Calculated properties

| Formula | Case | Functional | Remark | Result |
|---|---|---|---|---|
| amorphous ternary oxide containing indium and gallium in a mole ratio of 1 to 2 | Ga atom (neighbours O at 1.82, 1.88 and 1.98 Å; H at 2.13 Å; nearest metal Ga at 3.06 Å; 1.82 Å from the defect) with the most spin in its sphere at an O vacancy holding one H (charge 0; as H on metal; the missing O was bonded to 1 In and 2 Ga; nearest metals Ga at 1.8 Å, Ga at 1.9 Å, In at 2.5 Å, In at 3.3 Å and Ga at 3.4 Å) | DFT (r2SCAN) | a learned potential made the glass; this form is never the stable one in HSE06 | l = 0 component of the spin population in the atom's PAW augmentation sphere 0.116 electrons; p contribution to the atom's net spin in its projector augmented-wave (PAW) sphere 0.092 electrons; d-orbital spin population in the atom's PAW sphere 0.005 electrons |
| gas-phase reaction W(OH)F5 + H2O → W(OH)2F4 + HF | - | ωB97X-D3(BJ) | - | 298 K reaction entropy at 1 bar -8.8 J/(mol K); ZPE correction to ΔH_rxn -1.2 kJ/mol |